First-principles data

Task: estimate the DFT (PBEsol) result for the band of the Si-Cl stretch of Cl bonded to Si (mixed with the motion of the slab's own bonds; one mode per cell) at the reacting site before the step Cl* + H* → HCl(g) (at the two atoms of one dimer (Si-Cl and Ge-H)) on (001)-oriented silicon (2×1 surface, bare apart from the active site) (2.4 nm² supercell) (remark: not checked against measurements; rough, from few k-points).
Answer: integrated IR absorption intensity per cell, summed over both in-plane polarisations 130 km/mol

Q: What does r2SCAN+rVV10 give for the band of the bend of OH bonded to Si (the higher in wavenumber of 2 such; one mode per cell) at the reacting site after the step O-SiHCl2* + H2O → O-SiHCl(OH)* + HCl (earlier: SiHCl3 binds at O-H and loses Cl as HCl) on a-SiO₂ surface at a coverage of 4.1 OH/nm² (1.5 nm² supercell) (remark: not checked against measurements; one small patch, and a learned potential made the glass; the product may have lower forms)?
A: The IR intensity per cell with the field normal to the surface is 50 km/mol.